DFT results

r²SCAN+rVV10 run on ordered Rb2AuSb0.5P0.5 in No. 38 finished: elastic constant (C44) = 2.9 GPa, elastic constant (C55) = 15.6 GPa, elastic constant (C66) = 4.6 GPa
r2SCAN run on LaPN2 in No. 15 finished: elastic constant (C44) = 21.8 GPa, elastic constant (C55) = 40.6 GPa, elastic constant (C66) = 18.3 GPa, elastic constant (C15) = -35.6 GPa, elastic constant (C25) = -3.7 GPa, elastic constant (C35) = -20.6 GPa
r²SCAN+rVV10 run on Cd2SrSb2 in No. 164 finished: elastic constant (C11) = 86.0 GPa, elastic constant (C12) = 30.6 GPa, elastic constant (C13) = 25.1 GPa, elastic constant (C33) = 70.3 GPa, elastic constant (C44) = 15.0 GPa, elastic constant (C14) = 2.5 GPa
r²SCAN+rVV10 run on CrAuSrTe3 in No. 11 finished: elastic constant (C44) = 22.1 GPa, elastic constant (C55) = 17.3 GPa, elastic constant (C66) = 35.1 GPa, elastic constant (C15) = -5.7 GPa, elastic constant (C25) = -3.2 GPa, elastic constant (C35) = 8.5 GPa
r2SCAN run on SnPdRh in No. 62 finished: elastic constant (C11) = 224 GPa, elastic constant (C12) = 128 GPa, elastic constant (C13) = 110 GPa, elastic constant (C22) = 248 GPa, elastic constant (C23) = 161 GPa, elastic constant (C33) = 264 GPa
r²SCAN+U run on MoFeMn2O6 in No. 1 finished: elastic constant (C45) = -2.6 GPa, elastic constant (C46) = -4.8 GPa, elastic constant (C56) = -10.9 GPa
r2SCAN run on D024 ZrPd3 in P63/mmc finished: elastic constant (C11) = 314 GPa, elastic constant (C12) = 130 GPa, elastic constant (C13) = 120 GPa, elastic constant (C33) = 319 GPa, elastic constant (C44) = 72.5 GPa
r2SCAN run on AuAg2Ba3 in No. 65 finished: elastic constant (C11) = 45.6 GPa, elastic constant (C12) = 20.7 GPa, elastic constant (C13) = 20.2 GPa, elastic constant (C22) = 45.4 GPa, elastic constant (C23) = 20.0 GPa, elastic constant (C33) = 44.7 GPa
r2SCAN run on Au5PdMg6 in No. 71 finished: elastic constant (C11) = 158 GPa, elastic constant (C12) = 85.5 GPa, elastic constant (C13) = 42.5 GPa, elastic constant (C22) = 114 GPa, elastic constant (C23) = 84.0 GPa, elastic constant (C33) = 157 GPa
r2SCAN run on FeLiCsS2 in No. 67 finished: elastic constant (C44) = 15.6 GPa, elastic constant (C55) = 25.5 GPa, elastic constant (C66) = 20.3 GPa
r2SCAN run on BaMg3Sn2 in C2/m finished: elastic constant (C44) = 28.0 GPa, elastic constant (C55) = 26.6 GPa, elastic constant (C66) = 23.2 GPa, elastic constant (C15) = -7.4 GPa, elastic constant (C25) = 4.4 GPa, elastic constant (C35) = 3.7 GPa
r2SCAN run on SrMg5In6 in Cmmm finished: elastic constant (C11) = 67.9 GPa, elastic constant (C12) = 25.6 GPa, elastic constant (C13) = 31.2 GPa, elastic constant (C22) = 61.0 GPa, elastic constant (C23) = 34.1 GPa, elastic constant (C33) = 65.3 GPa